Calculated properties

The V_Si–S_Si pair in 3C-carborundum (in the lowest form on its migration path) was studied in DFT-r2SCAN (remark: not checked against measurements), where its Ω_rel for q = +1 with EF at the valence-band maximum equals -8.8 Å3 and its relaxation volume of the defect with charge +1, electron chemical potential at the CBM equals -9.2 Å3.
Sn on Hf's site next to Sn on Hf's site in monoclinic HfO2 (space group P21/c) (in its lowest form at each charge) was studied in HSEsol (remark: not checked against measurements), where its Ω_rel for q = -2 with EF at the valence-band maximum equals 19.2 Å3, its relaxation volume of the defect with charge -2, electron chemical potential at the CBM equals 15.6 Å3, its slope of defect formation energy vs. (001) biaxial tensile strain, charge state -2, Fermi level at VBM equals -243 meV/% and its dE^f/dε under [100] uniaxial tension, charge state -2, EF = EV equals -199 meV/%.
Within DFT-HSE06, the Zn_Ga–Li_Ga pair in α-gallium mononitride (in its lowest form at each charge) (remark: the pair may not be bound; not checked against measurements) is found to have an Ω_rel for q = -2 with EF at the valence-band maximum of 4.3 Å3, a relaxation volume of the defect with charge -2, electron chemical potential at the CBM of -7.9 Å3, a slope of defect formation energy vs. (001) biaxial tensile strain, charge state -2, Fermi level at VBM of -47 meV/%, a rate of change of the formation energy with uniaxial-stress tensile strain along [100], q = -2, Fermi energy at the valence band edge, lowest value over orientations of -26 meV/% and a max ∂E_form/∂ε for [100] uniaxial stress, tension positive, maximum taken over orientations, charge state q = -2, εF = VBM of -11 meV/%.
Within DD-r2SCAN, the Ta_Zr–Mg_Zr pair in monoclinic zirconium oxide (in its lowest form at each charge) (remark: not checked against measurements) is found to have an Ω_rel for q = -2 with EF at the valence-band maximum of 0.2 Å3 and a relaxation volume of the defect with charge -2, electron chemical potential at the CBM of -0.4 Å3.
Within DFT-HSE06, the Si_Al–N_O pair in theta-aluminium oxide (in its lowest form at each charge) (remark: the pair may not be bound; not checked against measurements) is found to have an Ω_rel for q = +2 with EF at the valence-band maximum of 2.6 Å3, a relaxation volume of the defect with charge +2, electron chemical potential at the CBM of 17.2 Å3, a slope of defect formation energy vs. (001) biaxial tensile strain, charge state +2, Fermi level at VBM of -223 meV/% and a dE^f/dε under [100] uniaxial tension, charge state +2, EF = EV of -134 meV/%.
Within DFT-HSE06, B on Si's site next to Sn on Si's site in alpha-quartz SiO2 (space group P3221) (in its lowest form at each charge) (remark: not checked against measurements) is found to have an Ω_rel for q = -1 with EF at the valence-band maximum of -3.0 Å3, a relaxation volume of the defect with charge -1, electron chemical potential at the CBM of -19.8 Å3, a slope of defect formation energy vs. (001) biaxial tensile strain, charge state -1, Fermi level at VBM of -3 meV/%, a rate of change of the formation energy with uniaxial-stress tensile strain along [100], q = -1, Fermi energy at the valence band edge, lowest value over orientations of -27 meV/% and a max ∂E_form/∂ε for [100] uniaxial stress, tension positive, maximum taken over orientations, charge state q = -1, εF = VBM of 39 meV/%.